DFT results

r2SCAN run on wurtzite GaN (P63mc), Sn on Ga's site next to interstitial F, charge +1, C1 symmetry, local vibrational mode: the highest of 3, mostly of atoms other than the defect's F (remark: may lie within the host's longitudinal optical band) finished: share of the mode's kinetic energy (on a nearby N, the highest in share of 3 such) = 0.30, share of the mode's kinetic energy (on an N 2.17 Å from the defect's F) = 0.23, share of the mode's kinetic energy (on a nearby N, the 2nd highest in share of 3 such) = 0.12, share of the mode's kinetic energy (on a nearby N, the 3rd highest in share of 3 such) = 0.07, share of the mode's kinetic energy (on the defect's F) = 0.07